Calculated properties

According to PBEsol on HSE06 geometries, a monovacancy (V$_\text{Si}$) in diamond cubic elemental silicon (Fd$\bar{3}$m) (charge +1, spin 1/2, about D2d symmetry, nucleus: Si with 4 Si at 2.34 to 2.39 Å, 2.35 Å from the atom with the most spin, mean of 8 alike) (remark: the ground state is unsure; may not be the lowest state of this charge; not fully relaxed; not the lowest state that a search found) has a net spin within the atom's Voronoi cell of 0.019 electrons.
At the DD-PBE0 on HSE06 geometries level, the N-N pair (N$_\text{i}$–N$_\text{i}$) in monoclinic hafnium dioxide (P2$_1$/c) (charge +1, spin 1/2, about C1 symmetry, nucleus: Hf with 7 O at 2.04 to 2.52 Å and 2 N at 2.12 to 2.64 Å, 2.12 Å from the atom with the most spin) (remark: this charge is never the stable one) shows a net spin within the atom's Voronoi cell of 0.013 electrons.